First-principles data

HfNbGe₂O₈ (#82) by MACE-MPA-0 (machine-learned potential) => minimum optical phonon frequency ω_min at the Γ point (imaginary modes negative) 140.9 cm-1
Li₂MnCoP₂ (#115), -0.5% equibiaxial strain in (001) by MACE-MPA-0 (machine-learned potential) => minimum optical phonon frequency ω_min at the Γ point (imaginary modes negative) 177.3 cm-1
MoVP2 (Imm2) by MACE-MPA-0 (machine-learned potential) => minimum optical phonon frequency ω_min at the Γ point (imaginary modes negative) 167.4 cm-1
rutile GeO₂, +2.4% biaxial strain in (001), no Poisson relaxation by MACE-MPA-0 (machine-learned potential) => minimum optical phonon frequency ω_min at the Γ point (imaginary modes negative) 166.9 cm-1
ScInN₂ (#123), under uniaxial strain of +1% in the [110] direction, other dimensions fixed by PET-MAD-S 1.6 (machine-learned potential) => minimum optical phonon frequency ω_min at the Γ point (imaginary modes negative) 162.8 cm-1
FeSi-type OsSi (P213), -1% biaxial strain in the (111) plane by PBEsol => minimum optical phonon frequency ω_min at the Γ point (imaginary modes negative) 117.7 cm-1
hcp Sc, at 3 gigapascals by PBEsol => minimum optical phonon frequency ω_min at the Γ point (imaginary modes negative) 140.4 cm-1
pyrite IrO₂, +1% equibiaxial strain in (111) by PET-OMat-S (machine-learned potential) => minimum optical phonon frequency ω_min at the Γ point (imaginary modes negative) 181.4 cm-1
Mg2ZnO3 (P-6m2), +1.2% uniaxial strain along [1-100] by PBE => minimum optical phonon frequency ω_min at the Γ point (imaginary modes negative) 101.3 cm-1, average high-frequency dielectric constant 3.548, n_avg (long-wavelength limit, mean over directions) 1.884
Ge9Si (R3m) by GFN1-xTB (tight binding) => minimum optical phonon frequency ω_min at the Γ point (imaginary modes negative) 38.46 cm-1
TiPtS₂Se₂ (#10) by PBE+D3(BJ) => minimum optical phonon frequency ω_min at the Γ point (imaginary modes negative) -199.5 cm-1
IrNi₃Si₄ (#9) by PET-OMat-S (machine-learned potential) => minimum optical phonon frequency ω_min at the Γ point (imaginary modes negative) 78.08 cm-1